r2SCAN+rVV10 gives a Ta atom (in Cl3HOTa; bonded to O and 3 Cl, and to 2 O of the surface) of the adsorbed product of the step O-TaCl4* + H2O → O-TaCl3(OH)* + HCl (earlier: TaCl5 binds at O-H and loses Cl as HCl) on amorphous InGaZnO4 with a surface OH density of 6.9 nm⁻² (surface concentration Γ = 0.86 nm⁻²) (remark: one small patch, and a learned potential made the glass; the surface is metastable, as it has a lower form; the product may have lower forms) a bonded Ta–O distance of 1.89 Å, a d_min(Ta–Cl) of 2.33 Å, a d_max(Ta–Cl) of 2.47 Å, a shortest Ta(adsorbate)–O(surface) bond length of 1.82 Å, a maximum bond length r_max(Ta–O_surf) of 2.18 Å and a height z (z = 0 at the top heavy atom of the adsorbate-free surface) of 0.8 Å.

r2SCAN+rVV10 predicts that a Ta atom (in Cl3HOTa; bonded to O and 3 Cl, and to 2 O of the surface) of the adsorbed product of the step O-TaCl4* + H2O → O-TaCl3(OH)* + HCl (earlier: TaCl5 binds at O-H and loses Cl as HCl) on α-cristobalite SiO2(101) with 4.9 single silanols per nm² (coverage 0.61 per nm²) (remark: the product may have lower forms) has a bonded Ta–O distance of 1.92 Å, a d_min(Ta–Cl) of 2.26 Å, a d_max(Ta–Cl) of 2.38 Å, a shortest Ta(adsorbate)–O(surface) bond length of 1.88 Å, a maximum bond length r_max(Ta–O_surf) of 2.38 Å and a height z (z = 0 at the top heavy atom of the adsorbate-free surface) of 1.3 Å.